At the DFT (r2SCAN) level, Pd$_2$NiAl (space group No. 225) shows a states at the Fermi level per eV per atom of its element (Pd 4d) of 0.31, a states at the Fermi level per eV per atom of its element (Ni 3d) of 1.06 and a states at the Fermi level per eV per atom of its element (Al 3p) of 0.38. According to DFT (r2SCAN), Ti$_2$V$_4$Si$_3$C$_3$ (space group No. 15) has an electrons per atom (filled shells, C 2p) of 3.3 and a band centre from the Fermi level (filled shells, C 2p) of -4.39 eV. At the r2SCAN+U level, Cs$_2$PuCl$_4$ (space group No. 139) shows an energy above hull of 17 meV/atom and a density of 3.95 g/cm³. According to r2SCAN+rVV10, Sr$_6$Si$_2$NH (space group No. 14) has an energy above hull of 0.0 meV/atom, a cohesive energy of 3.48 eV/atom and a density of 3.66 g/cm³. At the DFT (r2SCAN) level, BaCaSn$_3$ (space group No. 64) shows an absorption of a small sphere in water (400 to 700 nm) of 13 μm²/μm³ and an absorption of a small sphere in water (700 to 1350 nm) of 3.6 μm²/μm³. At the r2SCAN+rVV10 shifted to the HSE06 gap level, BeBrF (space group No. 14) shows a refractive index at long wavelengths of 1.63, an electronic permittivity of 2.66, a refractive index at 589 nm of 1.65, a birefringence at long wavelengths of 0.157, a birefringence at 589 nm of 0.167 and a Abbe number of 51. According to r2SCAN+U+rVV10 shifted to the HSE06 gap, MoBr2Cl3 (space group P-1) has a refractive index at long wavelengths of 2.68, an electronic permittivity of 7.18, a refractive index at 589 nm of 2.48, a birefringence at long wavelengths of 0.298, a birefringence at 589 nm of 1.278 and an onset of direct absorption at 1 per μm of 1.14 eV. According to r2SCAN shifted to the HSE06 gap, K$_4$InO$_3$ (space group No. 2) has a refractive index at 589 nm (at 12° from b) of 1.88, a refractive index at 589 nm (at 42° from a) of 1.89 and a refractive index at 589 nm (at 27° from c) of 2.06.